Computed values

TaNb₂VTe₈ (space group R3m) by r2SCAN, for the best-conducting or the mean polarisation -> photon energy at which transitions between bands give an ε2 of 1 for the best-conducting or the mean polarisation 0.50 eV
Cu₂CdSiSe₄ (space group P4̄2m) by DD-RSH-CAM with spin-orbit coupling -> theoretical excess of the least direct gap over the band gap by DD-RSH-CAM 0.22 eV
Sr3B2O6 (space group R-3c), temperature: 300 by Boltzmann equation in PET-MAD, on a structure that the potential relaxed and DFT didn't -> share of the lattice thermal conductivity that is tunnelling between modes at 300 K by the Boltzmann equation in a learned potential 38.76 %, share of the heat-carrying phonons' scattering that is by four-phonon collisions at 300 K by the Boltzmann equation in a learned potential 16.0 %, free path beyond which half of the heat is carried at 300 K by the Boltzmann equation in a learned potential 1.8 nm, lattice thermal conductivity along a at 300 K by the Boltzmann equation in a learned potential 1.30 W/(m K), lattice thermal conductivity along b at 300 K by the Boltzmann equation in a learned potential 1.30 W/(m K), lattice thermal conductivity along c at 300 K by the Boltzmann equation in a learned potential 1.11 W/(m K)
Ga₄Sb₂S₉ (space group P3̄c1) by r2SCAN's bands fitted to HSE06's (with spin-orbit coupling) -> band gap of the bands used, in HSE06 with spin-orbit coupling 0.88 eV
HgIn₂S₄ (mercury thioindate) (space group Fd3̄m), (311) slab by r2SCAN -> surface energy 0.5 J/m2
Ag₂HgSI₂ (space group Cmc2₁) by rev-vdW-DF2 -> magnetic moment 0.0 μB/atom
kesterite Cu2ZnSiS4 (space group I-4) by perturbation theory (r2SCAN) -> electronic permittivity, as AMSET was given it 6.8
cristobalite-like boron orthophosphate by HSE06, on the structure from r2SCAN0, of the electrons alone, at long wavelengths -> refractive index in HSE06 1.571, birefringence in HSE06 0.006 [experiment: refractive index 1.597 (high-cristobalite type, at 589 nm, mean index), size of the birefringence 0.0056 (at 589 nm)]
AgZn₂AlSe₄ (space group I4̄), carriers: holes, per-atom: 0.1 by r2SCAN -> superconducting temperature with 0.1 holes per atom in r2SCAN 0.4 K, superconducting temperature by anisotropic theory with 0.1 holes per atom in r2SCAN 0.4 K, electron-phonon coupling λ with 0.1 holes per atom in r2SCAN 0.41, logarithmic mean energy of the phonons that couple with 0.1 holes per atom in r2SCAN 8.2 meV
Sr₃Y(BO₃)₃ (BOYS) (space group R3̄) by Meep, on r2SCAN with the gap of HSE06 -> efficiency of a flat lens's zone at 365 nm 31.5 %
Cu₂ZnSiTeS₃ (space group Cm) by r2SCAN -> magnetic moment 0.0 μB/atom
PrAsTe (space group Pnma) by Boltzmann equation in the hybrid HSE06 -> share of the lattice thermal conductivity that is tunnelling between modes at 300 K by the Boltzmann equation in HSE06 1.97 %, mean width of the phonons, as a share of their frequency, at 300 K by the Boltzmann equation in HSE06 0.82 %